tetragonal AlHg2AgTe4 [I-42m] by r²SCAN+rVV10 -> max. phonon frequency 315 cm-1, ωLO,max at Γ 309 cm-1, average phonon frequency ⟨ω⟩ 114 cm-1, Debye temperature from the mean phonon frequency 218 K, widest phononic band gap 138 cm-1, E_ZPE 21.1 meV per atom
orthorhombic Cs2SiP2 [Ibam], n-type carriers by r²SCAN with spin–orbit coupling -> Seebeck coefficient at 900 K and a carrier concentration of 1e+18 cm⁻³ -745 μV/K, Seebeck coefficient at 900 K and a carrier concentration of 1e+19 cm⁻³ -547 μV/K, Seebeck coefficient at 900 K and a carrier concentration of 1e+20 cm⁻³ -349 μV/K, Seebeck coefficient at 900 K and a carrier concentration of 1e+21 cm⁻³ -157 μV/K
BaGd2PtO5 [P4/mbm] by r²SCAN and HSE06 -> high-frequency dielectric constant 4.82, vibrational part of the static dielectric constant 20.2, n 2.20, birefringence magnitude 0.071, reflectance in the transparent region below the gap 0.140, electronic contribution to the polarizability 17.3 Å³ per formula unit
rhombohedral SrGa3B4O12 [R32] by r²SCAN -> F_vib including zero-point energy at 50 K 94 meV per atom, F_vib including zero-point energy at 100 K 93 meV per atom, F_vib including zero-point energy at 200 K 86 meV per atom, F_vib including zero-point energy at 298 K 73 meV per atom, F_vib including zero-point energy at 600 K 2 meV per atom, F_vib including zero-point energy at 1000 K -143 meV per atom